Simulation summary

With HSE06, we obtain for MgYCu2 intermetallic [P6_3/mmc, #194] an electronic DOS in a window of about ±0.2 eV centered on the Fermi energy of 0.565 states/eV per atom.

Calculations on RbCdF2Br [P4mm, #99] with PBEsol yield a mean atomic volume of 24.0 Å³/atom.

With r2SCAN, we obtain for cesium potassium niobium oxide (CsK2Nb3O9) [P3m1, #156] an ω_max(Γ) of the simulation cell of 862.2 1/cm.

Calculations on Cu2SnGeO6 [Pmm2, #25] with LDA (remark: not the ground state) yield an electronic DOS in a window of about ±0.4 eV centered on the Fermi energy of 0.355 states/eV per atom, a near-EF spin polarization of -14.26 % and a max. atomic spin moment ms of 0.272 Bohr magnetons.